A (100) slab of Ba<sub>2</sub>PdPH (P2<sub>1</sub>/m, No. 11) (13.0 Å thin film) was studied in hybrid DFT (HSE06), where its distance between the film's outermost nuclei equals 11.33 Å and its shortest distance between two atoms equals 1.745 Å. An isolated sheet of WReSe<sub>3</sub>S was studied in TASK (remark: doubtful), where its work function equals 3.84 eV.